At the HSE06 on r²SCAN geometries level, an H atom (neighbours Ga at 1.57 Å (which has 3 O); nearest O at 2.75 and 2.81 Å) at an O vacancy holding one H (charge 0; as H on metal; the missing O was bonded to 2 Ga and 2 Zn; nearest metals Ga at 1.7 Å, Zn at 2.5 Å, Ga at 2.9 Å, In at 3.3 Å and Zn at 3.5 Å) in underdense amorphous InGaZnO4 of density 5.24 g/cm³ (remark: not checked against measurements; a learned potential made the glass; this form is never the stable one in HSE06) shows an A_iso(¹H) of 12.8 MHz, a principal hyperfine parameter Aii of ¹H (smallest in magnitude) of 10.0 MHz, a principal hyperfine parameter Aii of ¹H (second largest in magnitude) of 10.2 MHz and a ¹H hyperfine coupling tensor principal component (largest in magnitude) of 18.3 MHz.

At the LAK on r²SCAN geometries level, an H atom (neighbours Zn at 1.60 Å (which has 3 O), Zn at 1.69 Å (4 O); nearest O at 2.27 and 2.57 Å) at an O vacancy holding one H (charge 0; as H on metal; the missing O was bonded to 2 In and 2 Zn; nearest metals In at 1.8 Å, In at 2.0 Å, In at 2.5 Å, Zn at 2.5 Å and Zn at 2.8 Å) in amorphous 5:1:6 indium-gallium-zinc oxide (remark: not checked against measurements; a learned potential made the glass; it may ionize in a larger cell; this form is never the stable one in HSE06) shows an A_iso(¹H) of 62.7 MHz, a principal hyperfine parameter Aii of ¹H (smallest in magnitude) of 61.1 MHz, a principal hyperfine parameter Aii of ¹H (second largest in magnitude) of 61.3 MHz and a ¹H hyperfine coupling tensor principal component (largest in magnitude) of 65.7 MHz.

At the r²SCAN level, an H atom (neighbours Zn at 1.63 Å (which has 2 O), Zn at 1.64 Å (3 O); nearest O at 2.76 and 2.82 Å) at an O vacancy holding one H (charge 0; as H on metal; the missing O was bonded to 1 Ga and 3 Zn; nearest metals Zn at 1.7 Å, Zn at 2.0 Å, Ga at 2.2 Å, Zn at 2.7 Å and Ga at 3.3 Å) in a-Ga-Zn-O (cation ratio Ga:Zn = 1:1) (remark: not checked against measurements; a learned potential made the glass; this form is never the stable one in HSE06) shows an A_iso(¹H) of 114 MHz, a principal hyperfine parameter Aii of ¹H (smallest in magnitude) of 112 MHz, a principal hyperfine parameter Aii of ¹H (second largest in magnitude) of 113 MHz and a ¹H hyperfine coupling tensor principal component (largest in magnitude) of 118 MHz.